Computed values

Within HSE06@PBE, Mg4NAsCl2 [I-4m2] is found to have a calculated direct gap E_g,dir of 2.332 eV.

Within PET-OMat-S (machine-learned potential), Pb4Zr2Sb2O13 [Imm2] is found to have a mean atomic volume of 15.0 Å³/atom.

cubic germanium selenide was studied in RPBE, where its ΔE_f equals -0.14 eV per atom. Measurements on GeSe (Pnma) find a formation enthalpy of -50.3 kJ/mol (298.15 K, fluorine combustion calorimetry).

cubic SrF2 [Fm-3m] (+2% biaxial strain in the (110) plane) was studied in PBE+D3(BJ)+SOC (remark: without LO-TO splitting), where its highest optical phonon frequency at Γ equals 293 cm-1. Experiment gives unstrained SrF2 (fluorite, Fm-3m) a highest zone-centre phonon of 383 cm⁻¹ (300 K).